Simulation summary

At the r2SCAN level, akimotoite (magnesium metasilicate) (space group R-3) (remark: doubtful: it includes the strain energy of another functional's geometry) shows an energy of formation of -2.96 eV/atom. When MgSiO3 (R-3) is measured, the formation enthalpy is -1486.6 kJ/mol (ilmenite, 298 K).
At the PBEsol level, HfSnS<sub>4</sub> (space group C2/m) (remark: doubtful: it includes the strain energy of another functional's geometry) shows an energy of formation of -0.96 eV/atom.
At the PET-MAD-S 1.6+D3(BJ) (machine-learned potential) level, a sheet of AuScSSe (space group P3m1) (1 layer) shows an energy of formation of -0.99 eV/atom.
At the PET-OMat-S+D3(BJ) (machine-learned potential) level, a sheet of Zn6P3ICl2 shows an energy of formation of -0.38 eV/atom.
According to r2SCAN+D3(BJ), Pb3SnI8 (space group P2/m) (remark: doubtful: it includes the strain energy of another functional's geometry) has an energy of formation of -0.95 eV/atom.
According to PBE, ordered Zr<sub>0.8</sub>Ti<sub>0.2</sub>C (space group C2/m) has an energy of formation of -0.88 eV/atom.
At the LDA level, MgCd4ZnS6 (space group Pm) shows an energy of formation of -0.84 eV/atom.
According to PBE, a free-standing 2D crystal of ordered HfSe<sub>1.5</sub>S<sub>0.5</sub> has an energy of formation of -1.41 eV/atom.